Computed values

Q: What does r2SCAN give for PtSc2Y [Cmcm]?
A: The average Y Bader charge is 1.30 e, the average Sc Bader charge is 1.05 e and the average Pt Bader charge is -3.40 e.

Q: What does r2SCAN+rVV10 give for C16H10I2O2 [C2/c]?
A: The average C Bader charge is 0.07 e, the average H Bader charge is 0.07 e, the average O Bader charge is -1.17 e and the average I Bader charge is 0.21 e.

Task: estimate the r2SCAN+U result for Np(SeO3)2 [P21/c].
Answer: average Np Bader charge 2.70 e, average Se Bader charge 2.13 e and average O Bader charge -1.16 e

Task: estimate the r2SCAN result for Ag12InZn3 [P4/mmm].
Answer: average Ag Bader charge -0.12 e, average Zn Bader charge 0.33 e and average In Bader charge 0.44 e

Task: estimate the r2SCAN result for Pd4Zr3 [R-3].
Answer: average Zr Bader charge 1.70 e and average Pd Bader charge -1.27 e

Task: estimate the r2SCAN result for Eu2N3Si [Cmce].
Answer: average Eu Bader charge 1.64 e, average Si Bader charge 3.14 e and average N Bader charge -2.14 e

Q: What does r2SCAN give for Lu2PoO2 [I4/mmm]?
A: The average Lu Bader charge is 2.08 e, the average Po Bader charge is -1.30 e and the average O Bader charge is -1.43 e.

Q: What does r2SCAN give for BaO6TeU [P-31c]?
A: The average Ba Bader charge is 1.70 e, the average U Bader charge is 2.92 e, the average Te Bader charge is 2.42 e and the average O Bader charge is -1.17 e.

Q: What does r2SCAN give for As2MnW [Pmn21]?
A: The average W Bader charge is 0.74 e, the average Mn Bader charge is 0.80 e and the average As Bader charge is -0.77 e.

Task: estimate the r2SCAN+U result for Cl6K2NpTl [P21/c].
Answer: average K Bader charge 0.88 e, average Tl Bader charge 0.76 e, average Np Bader charge 2.10 e and average Cl Bader charge -0.77 e

Task: estimate the r2SCAN result for In2RhZr6 [P-62m].
Answer: average Zr Bader charge 0.94 e, average Rh Bader charge -2.41 e and average In Bader charge -1.61 e

Task: estimate the r2SCAN+U result for Co3La2O9Sr [P-1].
Answer: average Sr Bader charge 1.62 e, average La Bader charge 2.17 e, average Co Bader charge 1.67 e and average O Bader charge -1.22 e

Task: estimate the r2SCAN+U result for SrPu4O12 [C2/m].
Answer: average Sr Bader charge 1.63 e, average Pu Bader charge 2.68 e and average O Bader charge -1.03 e

Task: estimate the r2SCAN+rVV10 result for AlBaGaSe4 [P4/nbm].
Answer: average Ba Bader charge 1.51 e, average Ga Bader charge 1.12 e, average Al Bader charge 2.22 e and average Se Bader charge -1.21 e

Q: What does r2SCAN give for Al3Ga2Y2 [C2/m]?
A: The average Y Bader charge is 1.49 e, the average Ga Bader charge is -1.59 e and the average Al Bader charge is 0.07 e.

Q: What does r2SCAN give for CaAg5In [I-4m2]?
A: The average Ca Bader charge is 1.43 e, the average Ag Bader charge is -0.36 e and the average In Bader charge is 0.35 e.

Q: What does r2SCAN+rVV10 give for Br3La3N2 [Cmcm]?
A: The average La Bader charge is 1.87 e, the average N Bader charge is -1.67 e and the average Br Bader charge is -0.75 e.

Task: estimate the r2SCAN result for Ir3SrZn2 [P6/mmm].
Answer: average Sr Bader charge 1.43 e, average Ir Bader charge -0.73 e and average Zn Bader charge 0.38 e

Task: estimate the r2SCAN result for CuInTiS3 [Cmcm].
Answer: average Cu Bader charge 0.49 e, average In Bader charge 0.81 e, average Ti Bader charge 1.82 e and average S Bader charge -1.04 e

Q: What does r2SCAN give for Fe2InPt8 [C2/m]?
A: The average Fe Bader charge is 0.98 e, the average Pt Bader charge is -0.38 e and the average In Bader charge is 1.08 e.

Q: What does r2SCAN give for FeNi2Rh5 [I4/mmm]?
A: The average Fe Bader charge is 0.78 e, the average Ni Bader charge is 0.19 e and the average Rh Bader charge is -0.23 e.

Task: estimate the r2SCAN result for GdThB8 [Cmmm].
Answer: average Gd Bader charge 1.63 e, average Th Bader charge 1.92 e and average B Bader charge -0.44 e

Q: What does r2SCAN+rVV10 give for CH6Br3CaN3 [Pnma]?
A: The average Ca Bader charge is 1.54 e, the average C Bader charge is 1.87 e, the average N Bader charge is -1.30 e, the average H Bader charge is 0.47 e and the average Br Bader charge is -0.78 e.

Q: What does r2SCAN give for LaMg3P3 [R-3]?
A: The average La Bader charge is 1.75 e, the average Mg Bader charge is 1.61 e and the average P Bader charge is -2.19 e.